Task: estimate the HSE06 result for MoSbF6 (P3) (remark: not the ground state).
Answer: computed band gap 3.48 eV